Computed values

r2SCAN on r2SCAN+rVV10 geometries run on clean Ru(0001) surface, surface Ru atom (bonded to 9 Ru, and to N and C of the adsorbate; 0.1 Å above the adsorbate-free surface's top heavy atom; one of 2 alike) beside intact adsorbed 1,2,4-triazole, coverage 0.99 per nm² finished: ground-state q_Bader(Ru) = 0.12 e, q_Bader(Ru) with the core hole (hole charge included) = -0.17 e, max–min spread in initial-state Ru 3d5/2 chemical shifts among like atoms = 0.07 eV
r2SCAN on r2SCAN+rVV10 geometries run on clean (110)-oriented RuAl surface, surface Ru atom (bonded to 6 Al and 4 Ru, and to Cl of the adsorbate; level with the adsorbate-free surface's top heavy atom) beside intact adsorbed WOCl4, coverage 1.00 per nm² (remark: at best metastable, as a reacted form is lower) finished: ground-state q_Bader(Ru) = -1.51 e, q_Bader(Ru) with the core hole (hole charge included) = -1.39 e
r2SCAN on r2SCAN+rVV10 geometries run on clean Ir(111) surface, Ru atom (in C14H17Ru; bonded to 10 C) of the adsorbed product of the step Ru(EtCp)2 → C14H17Ru* + H* (Ru(EtCp)2 dissociates at a C-H bond of an ethyl's CH3), coverage 0.98 per nm² (remark: the product may have lower forms; a charge-transfer final state, so the main line may lie higher) finished: q_Bader(Ru) with the core hole (hole charge included) = 0.35 e, core-hole-induced increase in the adsorbate's Bader electron count (overestimates CT) = 0.71